[PBE] tetragonal Hf2CN [P4/mmm, no. 123], at p = 8 GPa: V/N = 11.8 Å^3/atom
[r²SCAN] Ti4Pt3NiGe4 [R3m], +3% biaxial strain in the (0001) plane, other dimensions held (remark: doubtful): electron effective mass = 2.47 m₀
[PBE] orthorhombic ScGaAlN3 [Imm2, no. 44], -1% biaxial strain parallel to (001): a-axis length = 2.996 Å, b = 4.343 Å, lattice parameter c = 9.080 Å, density ρ = 5.162 g/cm³, mean NN distance = 2.075 Å, shortest Ga–neighbor distance in the first coordination shell = 2.062 Å
[PBEsol] TaNbO4 [Pmmm], at 3 GPa: V/N = 11.5 Å^3/atom